First-principles data

Task: estimate the the learned potential PET-OMATPES, at its own relaxed structure and not DFT's result for the barium chromium tantalum oxide Ba$_{3}$CrTaO$_{7}$ in I4mm, no. 107.
Answer: MLIP-relaxed volume 14.70 Å3/atom, MLIP formation energy (MLIP-relaxed structures) -3.075 eV per atom and energy relative to competing phases from a machine-learning potential at its own optimized geometries 21 meV/atom

Q: What does the learned potential PET-OMATPES, at its own relaxed structure and not DFT's give for Mn$_{3}$Ni$_{4}$Be$_{2}$Tl intermetallic in I4/mmm, no. 139?
A: The MLIP-relaxed volume is 13.12 Å3/atom, the MLIP formation energy (MLIP-relaxed structures) is -0.217 eV per atom and the energy relative to competing phases from a machine-learning potential at its own optimized geometries is 126 meV/atom.

Task: estimate the the learned potential PET-OMATPES, at its own relaxed structure and not DFT's result for the manganese cobalt phosphide MnCo$_{2}$P$_{2}$ in P4mm, no. 99.
Answer: MLIP-relaxed volume 14.35 Å3/atom, MLIP formation energy (MLIP-relaxed structures) -0.457 eV per atom and energy relative to competing phases from a machine-learning potential at its own optimized geometries 160 meV/atom

Q: What does the learned potential PET-OMat, at its own relaxed structure and not DFT's give for Nd2Cu4Zn2As5 in R-3m?
A: The MLIP-relaxed volume is 20.31 Å3/atom, the MLIP formation energy (MLIP-relaxed structures) is -0.475 eV per atom and the energy relative to competing phases from a machine-learning potential at its own optimized geometries is 71 meV/atom.

Task: estimate the the learned potential PET-OMATPES, at its own relaxed structure and not DFT's result for the lithium chromium fluoride LiCr$_{2}$F$_{6}$ in C2/c, no. 15.
Answer: MLIP-relaxed volume 12.95 Å3/atom, MLIP formation energy (MLIP-relaxed structures) -2.980 eV per atom and energy relative to competing phases from a machine-learning potential at its own optimized geometries 82 meV/atom

Task: estimate the the learned potential PET-OMATPES, at its own relaxed structure and not DFT's result for the cobalt nickel boride CoNi$_{2}$B in Cmcm, no. 63.
Answer: MLIP-relaxed volume 9.25 Å3/atom, MLIP formation energy (MLIP-relaxed structures) -0.143 eV per atom and energy relative to competing phases from a machine-learning potential at its own optimized geometries 76 meV/atom

Q: What does the learned potential PET-MAD, at its own relaxed structure and not DFT's give for the magnesium zirconium antimonide MgZr$_{3}$Sb$_{5}$ in P6$_{3}$/mcm, no. 193?
A: The MLIP-relaxed volume is 23.35 Å3/atom, the MLIP formation energy (MLIP-relaxed structures) is -0.466 eV per atom and the energy relative to competing phases from a machine-learning potential at its own optimized geometries is 210 meV/atom.

Q: What does the learned potential PET-MAD, at its own relaxed structure and not DFT's give for Mo$_{3}$Ru$_{3}$BP$_{2}$ in P$\bar{6}$2m, no. 189?
A: The MLIP-relaxed volume is 12.95 Å3/atom, the MLIP formation energy (MLIP-relaxed structures) is -0.329 eV per atom and the energy relative to competing phases from a machine-learning potential at its own optimized geometries is 165 meV/atom.

Q: What does the learned potential PET-OMATPES, at its own relaxed structure and not DFT's give for CsNiSbF6 in No. 11?
A: The MLIP-relaxed volume is 18.55 Å3/atom, the MLIP formation energy (MLIP-relaxed structures) is -2.522 eV per atom and the energy relative to competing phases from a machine-learning potential at its own optimized geometries is 79 meV/atom.

Task: estimate the the learned potential PET-OMATPES, at its own relaxed structure and not DFT's result for the nickel actinium tungsten oxide Ni$_{2}$Ac$_{3}$W$_{2}$O$_{12}$ in Pm, no. 6.
Answer: MLIP-relaxed volume 13.29 Å3/atom, MLIP formation energy (MLIP-relaxed structures) -2.662 eV per atom and energy relative to competing phases from a machine-learning potential at its own optimized geometries 80 meV/atom

Task: estimate the the learned potential PET-OMATPES, at its own relaxed structure and not DFT's result for Mg$_{4}$Zr$_{5}$Ni$_{6}$ intermetallic in Amm2, no. 38.
Answer: MLIP-relaxed volume 16.99 Å3/atom, MLIP formation energy (MLIP-relaxed structures) -0.305 eV per atom and energy relative to competing phases from a machine-learning potential at its own optimized geometries 36 meV/atom

Q: What does the learned potential PET-OMATPES, at its own relaxed structure and not DFT's give for the potassium iron gallium oxide K$_{3}$Fe$_{4}$GaO$_{8}$ in P1, no. 1?
A: The MLIP-relaxed volume is 15.48 Å3/atom, the MLIP formation energy (MLIP-relaxed structures) is -1.590 eV per atom and the energy relative to competing phases from a machine-learning potential at its own optimized geometries is 115 meV/atom.

Q: What does the learned potential PET-OMATPES, at its own relaxed structure and not DFT's give for the nickel osmium beryllium boride Ni$_{8}$Os$_{6}$Be$_{7}$B$_{8}$ in Fm$\bar{3}$m, no. 225?
A: The MLIP-relaxed volume is 9.10 Å3/atom, the MLIP formation energy (MLIP-relaxed structures) is -0.200 eV per atom and the energy relative to competing phases from a machine-learning potential at its own optimized geometries is 167 meV/atom.

Task: estimate the the learned potential PET-MAD, at its own relaxed structure and not DFT's result for K3AcI6 in C2.
Answer: MLIP-relaxed volume 51.35 Å3/atom, MLIP formation energy (MLIP-relaxed structures) -1.692 eV per atom and energy relative to competing phases from a machine-learning potential at its own optimized geometries 43 meV/atom

Task: estimate the the learned potential PET-MAD, at its own relaxed structure and not DFT's result for Na5Zn4Sn2P4 in P-3m1.
Answer: MLIP-relaxed volume 21.66 Å3/atom, MLIP formation energy (MLIP-relaxed structures) -0.452 eV per atom and energy relative to competing phases from a machine-learning potential at its own optimized geometries 28 meV/atom

Q: What does the learned potential PET-OMATPES, at its own relaxed structure and not DFT's give for Ba2Fe5O10 in R3?
A: The MLIP-relaxed volume is 13.43 Å3/atom, the MLIP formation energy (MLIP-relaxed structures) is -1.763 eV per atom and the energy relative to competing phases from a machine-learning potential at its own optimized geometries is 184 meV/atom.